First-principles data

We ran detailed balance with unit sticking on optB88-vdW//rev-vdW-DF2 on NbCp(CO)4 adsorbed on Si-terminated NbSi2(10-12) (remark: the same calculation in rev-vdW-DF2 missed its lab check on binding energies; some starts fell apart, so it may be short-lived) and found that its base-10 logarithm of the desorption rate constant in s⁻¹ at 200 °C is 4.0, its base-10 logarithm of the desorption rate constant in s⁻¹ at 300 °C is 6.7 and its base-10 logarithm of the desorption rate constant in s⁻¹ at 400 °C is 8.6.

When interstitial H near the interface of Al2O3 on GaN(0001) (3.5 Å into the GaN from interface 2, the N face, (000-1), of GaN against Al2O3, bonded to 1 N at charge +1, bonded to 3 Ga at charge -1) is calculated with HISS (remark: one site in one model; the H stays a proton, with its electrons on the stack's own atoms; its depth differs with its charge; the same calculation in HSE06 missed its lab check), the effective correlation energy U (negative for negative-U behavior), charge state 0 is -2.48 eV.

We ran rev-vdW-DF2 on the band of the wag of NH2 bonded to Al (mixed with the rock of NH2 bonded to Al; motion of the slab's own bonds; the highest in wavenumber of 3 such; one mode per cell) on AlN(0001), with NH2 on three in four of the top Al atoms and NH3 on the rest (1.0 nm² cell) (remark: not checked against measurements; the slab has an unscreened polarization field) and found that its integrated IR absorption intensity per cell, polarised along the surface normal is 8.8 km/mol.

When the [HfF2(OH)4]²⁻ anion in water (octahedral, S = 0) is calculated with ωB97M-V/SMD//B3LYP-D4 with 12 explicit outer waters, the total IAO charge on the outer water molecules is -0.63 e.

When a surface In atom (bonded to 3 O, and to C of the adsorbate; 0.5 Å below the adsorbate-free surface's top heavy atom) beside reacted ZnMe2 (split into CH3Zn (on O) and CH3 (on In)) on bare amorphous InGaZnO4 (coverage 0.86 per nm²) is calculated with r2SCAN ΔSCF on r2SCAN+rVV10 geometries (remark: its lab check passed, but had no case like this; one small patch, and a learned potential made the glass; other products may be lower), the indium 3d5/2 core-electron binding energy shift (ΔCEBE) from the same level in the substrate is -0.14 eV, the In 3d5/2 core-level shift excluding final-state screening, relative to the same line of the substrate is -0.29 eV and the relaxation contribution to the In 3d5/2 chemical shift with respect to the substrate peak is 0.15 eV.

When the gas-phase reaction ZnCl(OSiH3) → Zn(OSiH3) + Cl is calculated with a collision-limit estimate on r2SCAN-D4//PBE0-D3(BJ) (remark: not checked against measurements), the log10 of the upper limit to the high-pressure-limit rate constant (s⁻¹) at 200 °C is -30.7, the log10 of the upper limit to the high-pressure-limit rate constant (s⁻¹) at 300 °C is -22.4 and the log10 of the upper limit to the high-pressure-limit rate constant (s⁻¹) at 400 °C is -16.6.

When heavily Sb-doped Si3Ge (P-4m2) with 3.12% substitution on the Ge sublattice (3.8×10²⁰ cm⁻³) (chemically ordered alloy, periodic neutral impurities, r2SCAN lattice of the undoped host, spin-orbit coupling neglected) is calculated with LAK on r2SCAN geometries (remark: not checked against measurements), the host-core-aligned shift of the valence band maximum (VBM) with doping is -0.021 eV, the fraction of spectral weight preserved at the valence band edge is 100 %, the Sb character at the top of the valence band is 1.2 %, the ΔE_C on doping (host-core aligned) is -0.071 eV, the conduction-band-edge spectral weight after doping is 97 % and the Sb character of the CBM is 4.5 %.

When interstitial N at the coincidence interface of Al-terminated θ-CuAl2(001) with O-terminated α-quartz SiO2(0001) (one solute atom per 1.08 nm², matched at 3:5 surface cells, rotated by 15°, SiO2 strained by 3.5% and -0.4%) is calculated with RPBE (remark: the same calculation in r2SCAN missed its lab check; an idealized interface, with no sites tried inside the SiO2; the partner has distorted; the conductor would break within itself first; the fracture surfaces are metastable; the bare oxygen-rich face may have a lower form), the ΔW_sep per solute atom (Rice-Wang), solute on the CuAl2 fracture surface, negative for embrittlement is 0.28 eV.

When slip by 1/2[1-10] on (110) in TaC (Fm-3m) (2% in-plane biaxial compression) is calculated with DFT-r2SCAN, the magnitude of the slip displacement vector is 3.092 angstrom.

When a Ru dopant on an Al site (RuAl) in Al2Cu (I4/mcm) is calculated with RPBE on r2SCAN geometries (remark: not checked against measurements), the heat of solution of ruthenium (references: bulk Ru and bulk Al) is 0.21 eV.

We ran RPBE on O interstitial at the asymmetric 22° (10 -9 -1 7)/(5 -11 6 7) grain boundary in hcp Ru (MLIP stability rank 11/136 (rank 1 most stable), solute coverage 0.84 atoms/nm²) (remark: not checked against measurements; the solute changed the boundary's structure) and found that its impurity segregation energy from the most stable site in the ruthenium bulk (negative if the impurity is bound) is -2.00 eV.

When Mo on Be's site in wurtzite BeO (P63mc) is calculated with r2SCAN with HSE06 band edges (remark: an unsure finite-size correction; such peaks were too low in GaN), the peak emission energy E_em for electron capture at charge +2 (if radiative) is 4.32 eV.

When the gas-phase reaction AlMe2(OEt) → AlMe2(OH) + C2H4 is calculated with ωB97M(2)//PBE0-D3(BJ) (remark: not checked against measurements), the one-step activation enthalpy at 298 K is 268.8 kJ mol⁻¹.

When the gas-phase dissociation WO2F2 → WO2F + F is calculated with CCSD(T)//ωB97X-D3(BJ) (remark: not checked against measurements), the bond dissociation energy at 0 K is 6.02 eV.

When Al(CH3)3(ads) on Mo(111) is calculated with rev-vdW-DF2 (remark: some starts fell apart, so it may be short-lived), the shortest Al–Mo bond length between adsorbate and surface is 2.69 angstrom, the shortest C–Mo bond length between adsorbate and surface is 2.28 angstrom and the maximum Al-C bond length within the adsorbate is 2.21 angstrom.

When an O atom (bonded to 4 In; 3.26 Å from the defect) (the lower in coupling of 2 such) at an O vacancy (charge +2; the missing O was bonded to 4 In; nearest metals In at 2.2 Å, In at 2.5 Å, In at 2.9 Å, In at 3.0 Å and In at 3.6 Å) in In2O3 in the amorphous phase is calculated with LAK on r2SCAN geometries (remark: such values missed their lab check; a learned potential made the glass), the nuclear quadrupole coupling constant C_Q of ¹⁷O is -2.78 MHz.

When TaN (P-6m2) (WC-type, uniaxial compression along [2-1-10], other stress components relaxed) is calculated with RPBE (remark: past the first instability in r2SCAN), the compressive Cauchy stress at a compressive strain of 22% is 259.8 GPa, the compressive Cauchy stress at a compressive strain of 22.6% is 268.5 GPa, the compressive Cauchy stress at a compressive strain of 23.3% is 263.4 GPa and the compressive Cauchy stress at a compressive strain of 24% is 251.7 GPa.

When CH2N(ads) on Ir(111) is calculated with rev-vdW-DF2 (remark: this method missed its lab check), the ΔE_form with CH4, NH3 and H2 gases as the energy reference is 1.02 eV.

We ran HSE06 on r2SCAN geometries on an In atom (bonded to 6 O; 3.87 Å from the defect) at an O vacancy holding one H (charge +1; as H on metal; the missing O was bonded to 1 In and 3 Zn; nearest metals Zn at 1.6 Å, Zn at 2.3 Å, In at 2.3 Å, Zn at 2.9 Å and Zn at 3.6 Å) in a-In-Zn-O (cation ratio In:Zn = 1:2) (remark: such values missed their lab check, which had only other elements; a learned potential made the glass; includes a lasting rearrangement of the glass) and found that its ¹¹⁵In C_Q is -163 MHz.

We ran ωB97X-D3(BJ) on the gas-phase reaction Mo(N(CH3)2)4 + HOSiH2OSiH2OH → Mo(OSiH2OSiH2OH)(N(CH3)2)3 + HN(CH3)2 (second reactant: a molecular model of a pair of neighbouring silanols; surface modeled: silica) and found that its molar reaction entropy Δ_rS at T = 298 K and p = 1 bar is -23.5 J/(mol K) and its reaction zero-point energy change ΔE_ZPE is 9.2 kJ mol⁻¹.

When tetrakis(dimethylamido)molybdenum adsorbed on a full inhibitor layer of (dimethylamino)trimethylsilane (bound by SiMe3(NMe2) + H* → SiC3H9* + C2H7N; 2.8 per nm²) on amorphous SiO2 with 4.1 OH per 100 Å² of surface (slab cell with a surface area of 1.45 nm²) is calculated with transition-state theory on optB88-vdW//r2SCAN+rVV10 (remark: not checked against measurements; one patch of a glass that a learned potential made; the slab has a lower form; with estimated vibrations), the log10 of the rate coefficient for molecular desorption in s⁻¹ at 150 °C is 10.8 and the log10 of the rate coefficient for molecular desorption in s⁻¹ at 250 °C is 12.3.

We ran LDA on r2SCAN geometries on the superlattice intrinsic stacking fault on (111) in ScAl3 (Pm-3m) (fault vector 1/3[-1-12], 2% in-plane biaxial tensile strain) (remark: the same calculation in r2SCAN missed its lab check) and found that its fault energy per unit area is 192 mJ/m².

When the polar dissociation of an isolated CF3SO3H molecule to CF2SO2OH⁺ and F⁻ by electron impact (parent molecule: trifluoromethanesulfonic acid) is calculated with B2GP-PLYP-D3(BJ)//ωB97X-D3(BJ) (remark: not checked against measurements), the 0 K thermochemical threshold energy is 10.77 eV.

When an O atom (bonded to 3 In and 1 Zn; 3.78 Å from the defect) at an O vacancy holding two H (charge 0; as two H on metals; the missing O was bonded to 2 In and 2 Zn; nearest metals In at 2.1 Å, Zn at 2.2 Å, Zn at 2.3 Å, In at 2.3 Å and Zn at 3.3 Å) in a-In-Zn-O (cation ratio In:Zn = 2:1) is calculated with HSE06 on r2SCAN geometries (remark: such values missed their lab check; a learned potential made the glass), the nuclear quadrupole coupling constant C_Q of ¹⁷O is -3.07 MHz.